Calculated properties

DFT (r2SCAN) gives a chalcopyrite zinc germanium arsenide(101) slab [I-42d] an E$_{surf}$ of 0.75 J/m2.

DFT (r2SCAN) gives half-Heusler ZrCoBi an enthalpy of formation of -0.42 eV/atom.

anisotropic Eliashberg theory in r²SCAN gives Sr3Cu4Zn4 [Immm] a superconducting transition temperature from anisotropic Eliashberg theory with the r2SCAN functional of 0.4 K.

at 0 K, r²SCAN predicts that K$_6$PbSe$_4$ [P6$_3$mc] has a largest clamped electro-optic coefficient of 0.70 pm/V, a maximum n³r (clamped) of 5.3 pm/V and a maximum clamped EO figure of merit n³r/ε$_r$ (ε$_r$ in the field direction) of 0.67 pm/V.

DFT (r2SCAN) predicts that a CaAg$_4$Al$_8$(321) slab [I4/mmm] has an E$_{surf}$ of 0.95 J/m2.

r²SCAN+U predicts that Ni$_2$(TeO$_3$)Cl$_2$ [P2$_1$/m] (remark: with a line 89% as strong at 585 cm⁻¹) has a wavenumber of the most intense infrared absorption band of 720 cm⁻¹.

DFT (r2SCAN) gives Ta$_2$Te$_2$S [P2$_1$/m] a cell volume per atom of 22.8 Å^3/atom.

DFT (r2SCAN) gives PaAs2 [P4/nmm] a rigidity modulus of 63 GPa and an elastic modulus of 160 GPa.

DFT (r2SCAN) predicts that Hf4PdAg [P4/mmm] has an enthalpy of formation of -0.31 eV/atom.

DFT (r2SCAN) predicts that Mg$_8$Ga [I4/mmm] has a r2SCAN resistivity of a square wire of width 8 nm at 300 K, including any spin-orbit correction of 18.6 uOhm cm, a Drude relaxation time at 300 K (r2SCAN, with any spin-orbit correction) of 17.0 fs, a phonon contribution to the resistivity at 77 K from Ziman's formula with the r2SCAN functional and any spin-orbit coupling (SOC) correction of 1.00 uOhm cm, a r2SCAN plasma energy including any spin-orbit correction of 6.67 eV, a phonon-limited TCR at 300 K (r2SCAN, including any SOC correction) of 0.366 % per K and a ρ$_{max}$/ρ$_{min}$ over crystal directions of 1.17.

DD-r²SCANH with spin-orbit coupling gives ZnIn2SnO6 [R3] a theoretical VBM–CBM gap of 3.96 eV.

DFT (r2SCAN) gives a (11-24)-oriented surface of dinickel germanide (Ni$_2$Ge) [P6$_3$/mmc] (no spin) an E$_{surf}$ of 1.62 J/m2.

G0W0@r²SCAN gives Bi$_2$MoO$_6$ [Pca2$_1$] an offset of the lowest direct bandgap above the fundamental bandgap in one-shot GW before excitonic corrections of 0.05 eV.

Meep, on r²SCAN predicts that Mn$_8$Ge [Fmmm] has a wire-grid extinction ratio (ER) at λ = 365 nm of 28.3 dB and a pass-axis transmittance of the wire grid at 365 nm of 66 %.

DFT (r2SCAN) predicts that Sc$_4$TiN$_5$ [I4/mmm] has a spectral width of the transparent region above the lowest plasmon frequency of 0.33 eV, a width of the energy window where the principal components of Re ε differ in sign of 0.00 eV, a C*$_{ab}$ of 8, a L* value of 58.3, a CIELAB a* of -6 and a yellowness (b*) of -5.

r²SCAN+rVV10, with independent particles predicts that Sb$_{16}$Se$_3$ [R-3m] has an Im(ñ) of the film at 248 nm of 2.17 and a real part of the film's complex refractive index at 248 nm of 1.11.

DFT (r2SCAN) predicts that Rb$_3$Pd$_4$F$_{12}$ [Im-3m] has a mass per unit volume of 5.00 g cm⁻³, an E$_{hull}$ (compound itself excluded from the hull) of 31 meV per atom, a cohesion energy of 3.52 eV/atom and a DOS at the Fermi level of 0.42 per eV per atom.

hybrid DFT (HSE06) gives LaTa$_3$O$_9$ [P2$_1$/m] a net spin moment of 0.00 μ_B/atom.

hybrid DFT (HSE06) gives yttrium disulfide (YS$_2$) [C2/m] a κ$_{ph}$ at 300 K along the most thermally conductive direction, from the BTE at the HSE06 level of 9.38 W m⁻¹ K⁻¹.

DFT (r2SCAN) gives MnO(SeO4) [C2/c] a net spin moment of 0.00 μ_B/atom.

hybrid DFT (HSE06) predicts that Mg$_3$ZnS$_4$ [P-43m] has an enthalpy of formation of -1.41 eV/atom.

DFT (r2SCAN) gives YZnSn [P6$_3$/mmc] a cell volume per atom of 23.1 Å^3/atom.

hybrid DFT (HSE06) predicts that Zn3ScAlO6 [R3m] has a theoretical E$_g$^dir of 3.90 eV.

AMSET without the carriers' screening of phonons (r²SCAN's bands fitted to HSE06's, with spin-orbit coupling) predicts that Cd$_4$GeSe$_6$ [Cc] has an electron mobility at 300 K (AMSET) of 145 cm2/V·s, an n-type PF_max at 300 K calculated with AMSET of 2.1 μW/(cm K²), an AMSET thermopower at n = 10¹⁹ cm⁻³ and T = 300 K of -111 uV/K, a ZT at optimal n-type doping (T = 300 K, assumed κ$_L$) of 0.06, an electron mobility μ$_e$ at 300 K along the second-highest-mobility axis (AMSET) of 137 cm2/V·s and a Fröhlich scattering rate for electrons in the pristine material at 300 K of 66.2 per ps.